First-principles data

1. Mg2NiAl3 (P63/mmc): r2SCAN EFG V_zz (Mg) 0.02 ×10²¹ V/m², EFG V_zz (Ni) -1.34 ×10²¹ V/m², η_Q(Ni) 0.00, magnitude of C_Q(Ni) 5.26 MHz, highest-frequency Ni NQR line 2.63 MHz, EFG V_zz (Al) 1.47 ×10²¹ V/m²